Simulation summary

[HSE06] Sn₂YAg [No. 123]: calculated bandgap = 0.0 eV
[SCAN] Sc₃MgN [No. 221]: enthalpy of formation = -0.9 eV/atom
[optPBE-vdW] CuNb2O6 [P-1] (remark: not the ground state): enthalpy of formation = -2.4 eV/atom
[r2SCAN+SOC] AgGeSeS₂ [No. 12], +3% biaxial strain in the (001) plane, other dimensions held: density of states N(E) averaged over approximately E_F ± 0.2 eV = 0.634 states/eV per atom
[HSE06] Al₂Ta [No. 191]: density of states N(E) averaged over approximately E_F ± 0.2 eV = 0.546 states/eV per atom, Fermi velocity averaged over the Fermi surface = 4.581 10⁵ m/s
[PET-OMat-S (machine-learned potential)] Al₃GaN₃As [No. 6], +0.8% uniaxial strain along [100]: lowest zone-centre optic mode frequency (negative when imaginary) = 109.2 1/cm
[HSE06] Sn₇STe₆ [No. 166], on the lattice of Pb7STe6: calculated minimum direct band gap = 0.397 eV
[HSE06] WPbCa₂O₆ [No. 12]: mean Ca–neighbor distance (5 nearest neighbors) = 2.357 Å, mean Pb–neighbor distance (5 nearest neighbors) = 2.486 Å
[HSE06] Al₂Ca₆C [No. 12], on the lattice of Ca6Al2O: calculated bandgap = 0.0 eV
[SCAN0] PdBaS₂O₆ [No. 15], on the lattice of BaPdSe2O6: calculated bandgap = 3.9 eV
[rVV10] Ga₄Te₃Se [No. 156] (remark: doubtful: the gap is so narrow that the bands may be crossed or inverted): calculated bandgap = 0.1 eV
[PET-OMat-S (machine-learned potential)] Ga₂SiS [No. 122]: bulk modulus B_0 = 60 GPa